Calculated properties

scheelite-type AgReO4
functional: r2SCAN+rVV10
heat of formation: -1.43 eV atom⁻¹
experiment: formation enthalpy = -176 kcal/mol (298 K)

molybdenum technetium silicide (Mo3Tc2Si3) in No. 87
functional: PBEsol
electron-phonon-coupling-weighted log-average phonon energy: 17.4 meV
λ_L (clean limit): 103 nm
intrinsic coherence length ξ_0: 8 nm
superconducting gap anisotropy on the Fermi surface: 39 %
λ⟨ω²⟩: 485 meV²